DFT results

Within r²SCAN, ZnCd$_4$S$_2$Se$_3$ (No. 44) is found to have an average electron effective mass of 0.12 m₀.
Within GLLB-SC, CaSiAs2 (I-42d) is found to have an average electron effective mass of 0.48 m₀.
Within r²SCAN, ordered Cs$_{0.5}$Rb$_{0.5}$S (No. 44) is found to have an average electron effective mass of 0.69 m₀.
In₂Sb₂SeSTe₄ (#8) was studied in HSE06+D3(BJ), where its average electron effective mass equals 0.24 m₀.
Within r2SCAN+rVV10, CoC2N2SeS (Cm) is found to have an average electron effective mass of 2.40 m₀.
Ba$_4$Sn$_2$SeS$_7$ (No. 1) was studied in GGA-PBEsol, where its average electron effective mass equals 0.45 m₀.
Within r²SCAN, MgCdSnS$_3$ (No. 156) is found to have an average electron effective mass of 0.29 m₀.
Mg$_2$Ge$_4$Te$_2$SSe$_3$ (No. 8) was studied in TM, where its average electron effective mass equals 0.27 m₀.
BaO$_4$Br$_2$ (No. 68) was studied in r2SCAN+D3(BJ), where its average electron effective mass equals 0.67 m₀.
Within GGA-PBEsol, Zn$_3$HfTi$_2$N$_6$ (No. 12) (remark: doubtful) is found to have an average electron effective mass of 0.76 m₀.
Within LDA, KNa$_2$As (No. 59) (remark: doubtful: the gap is so narrow that the bands may be inverted) is found to have an average electron effective mass of 0.07 m₀.
Zr$_2$CN$_4$ (No. 164) was studied in SCAN+rVV10, where its average electron effective mass equals 0.74 m₀.
Within GGA-PBEsol, PbAl2S4 (I422) is found to have an average electron effective mass of 0.27 m₀.
Within r²SCAN, MgHg$_2$Zn$_3$S$_6$ (No. 156) is found to have an average electron effective mass of 0.16 m₀.
AsGaO2S (P4mm) was studied in rVV10, where its average electron effective mass equals 0.24 m₀.
Cd$_3$Be$_2$S$_4$Te (No. 160) was studied in TM, where its average electron effective mass equals 0.20 m₀.